r²SCAN gives PdAuIn₄ (space group P4/mmm, no. 123) a calculated density of 9.314 g/cm³, a ⟨d_NN⟩ of 2.785 Å, a unit-cell edge length a of 4.573 Å, a length of lattice vector c of 6.501 Å and an average nearest-neighbor distance at the 8-coordinate Pd site of 2.775 Å. r²SCAN gives NbW (space group Cmme, no. 67) a calculated density of 13.66 g/cm³, a ⟨d_NN⟩ of 2.746 Å, a unit-cell edge length a of 3.216 Å, a b lattice parameter of 4.559 Å, a length of lattice vector c of 9.177 Å and a minimum distance from W to any other atom of 2.702 Å. r²SCAN predicts that ordered Ta₀.₂₅Nb₀.₇₅Ru (space group Imm2, no. 44) has a calculated density of 11.38 g/cm³, a ⟨d_NN⟩ of 2.703 Å, a unit-cell edge length a of 6.068 Å, a b lattice parameter of 6.775 Å, a length of lattice vector c of 6.135 Å and a mean Ta–neighbor distance (14 nearest neighbors) of 2.926 Å. r²SCAN gives Na₂TaNb₅O₁₆ (space group P1, no. 1) a calculated density of 5.365 g/cm³, a ⟨d_NN⟩ of 1.912 Å, a unit-cell edge length a of 5.153 Å, a b lattice parameter of 7.590 Å, a length of lattice vector c of 7.650 Å and an average nearest-neighbor distance at the 6-coordinate Na site of 2.374 Å. r²SCAN predicts that GaB₅P₆ (space group P31m, no. 157) has a calculated density of 3.321 g/cm³, a ⟨d_NN⟩ of 2.002 Å, a unit-cell edge length a of 5.717 Å, a length of lattice vector c of 5.470 Å, a mean Ga–neighbor distance (4 nearest neighbors) of 2.264 Å and a mean B–neighbor distance (4 nearest neighbors) of 1.992 Å. r²SCAN predicts that AgPSe (space group Pnma, no. 62) has a calculated density of 5.290 g/cm³, a ⟨d_NN⟩ of 2.295 Å, a unit-cell edge length a of 12.42 Å, a b lattice parameter of 3.662 Å, a length of lattice vector c of 6.015 Å and an average nearest-neighbor distance at the 4-coordinate P site of 2.324 Å. Measurements on unstrained Na3Sb (Na3As type, P63/mmc) find a density of 2.69 g/cm³ (X-ray density). HSE predicts that cubic sodium antimonide (uniaxial strain ε = -0.5% along [001]) has a calculated density of 3.061 g/cm³, a ⟨d_NN⟩ of 3.227 Å, a smallest first-neighbour distance of antimony of 3.227 Å, a maximum first-shell bond length around antimony of 3.227 Å and an average transverse strain of 0.232 %. r²SCAN predicts that Y₄TiAl₅ (space group P4/mmm, no. 123) has a calculated density of 4.079 g/cm³, a ⟨d_NN⟩ of 2.994 Å, a unit-cell edge length a of 3.499 Å, a length of lattice vector c of 17.90 Å and an average nearest-neighbor distance at the 8-coordinate Ti site of 2.815 Å. GGA-PBEsol gives Sn₂Ge₂Te₃Se₅ (space group P1, no. 1) a calculated density of 5.245 g/cm³, a ⟨d_NN⟩ of 2.468 Å, a unit-cell edge length a of 5.948 Å, a b lattice parameter of 5.976 Å, a length of lattice vector c of 10.34 Å and a mean Se–neighbor distance (2 nearest neighbors) of 2.480 Å. r²SCAN predicts that Hf₅Se (space group C2/m, no. 12) has a calculated density of 12.82 g/cm³, a ⟨d_NN⟩ of 2.944 Å, a unit-cell edge length a of 12.23 Å, a b lattice parameter of 3.291 Å, a length of lattice vector c of 6.458 Å and a β angle of the conventional unit cell of 104.4 degrees. GGA-PBEsol gives ZnHg₃S₃Se (space group R3m, no. 160) a calculated density of 7.083 g/cm³, a ⟨d_NN⟩ of 2.471 Å, a unit-cell edge length a of 4.098 Å, a length of lattice vector c of 40.73 Å and an average nearest-neighbor distance at the 4-coordinate Zn site of 2.411 Å. r²SCAN predicts that Ta₃Mo₅ (space group P4/mmm, no. 123) has a calculated density of 12.96 g/cm³, a ⟨d_NN⟩ of 2.744 Å, a unit-cell edge length a of 3.193 Å, a length of lattice vector c of 12.85 Å and an average nearest-neighbor distance at the 8-coordinate Mo site of 2.761 Å.